Simulation summary

[LDA] B2 NiMn (space group Pm3̄m, #221), cell parameters taken from NiGa: calculated band gap = 0.00 eV [lab value: unstrained NiMn (L1_0, P4/mmm): band gap = 0 eV (a metal, no gap)]
[PBE0] GeTiO₄ (space group Cmmm, #65): calculated band gap = 3.51 eV
[LDA] ordered TlCl₀.₅Br₀.₅ (space group P4mm, #99): calculated smallest direct gap = 1.461 eV
[PET-OMat-S (machine-learned potential)] IrPtNi₆Si₈ (space group Pm, #6), (001) in-plane biaxial strain of -1.2%: energy relative to the unstrained cell = 3.173 meV/atom, mean in-plane stress, positive in tension = -3.278 GPa
[r2SCAN] Ag5AuSn2 (space group Pmm2): volume = 18.8 Å³ per atom
[GW (G0W0@PBE)] B4 magnesium oxide: calculated band gap = 5.56 eV [lab value: MgO (rock-salt, Fm-3m): band gap = 7.8 eV (approximate)]
[PBE] NaLiO₈Cl₂ (space group Amm2, #38), (100) in-plane biaxial strain of -1.2%: longest distance from Li to its first shell of neighbours = 2.442 Å, strain normal to the (100) plane = 0.484 %
[r2SCAN] PdNiGeSi (space group Pm, #6), uniaxially strained by -1% along [100]: lattice constant a = 5.419 Å, lattice constant b = 3.455 Å, lattice constant c = 11.98 Å, density = 7.874 g/cm³, mean distance to the nearest neighbour = 2.362 Å, shortest distance from Pd to its first shell of neighbours = 2.379 Å
[BLYP+D3(BJ)] cinnabar mercury telluride: shear modulus (Hill average) = 24.56 GPa, Young's modulus (Hill average) = 59.63 GPa, elastic constant C33 = 68.24 GPa, elastic constant C44 = 29.50 GPa, transverse speed of sound in a polycrystal = 1.607 km/s, elastic Debye temperature = 172.9 K [lab value: HgTe (F-43m): shear modulus = 14.6 GPa (290 K, Hill average from single-crystal stiffnesses), Young's modulus = 39.4 GPa (290 K, Hill average from single-crystal stiffnesses); HgTe (zincblende, F-43m): Debye temperature = 143 K (T → 0 limit, from elastic constants, ultrasonic pulse superposition)]
[r2SCAN] GeSb₂Se₂Te₂, sheet (remark: doubtful): electron affinity = 3.87 eV
[PBEsol] GeSb2Se4 (space group R-3m), -1.5% biaxial strain in the (0001) plane: energy relative to the unstrained cell = 0.566 meV/atom, mean in-plane stress, positive in tension = -0.375 GPa
[LDA] WMoS4 (space group Pm) (remark: doubtful: it includes the strain energy of another functional's geometry): formation energy = -1.06 eV per atom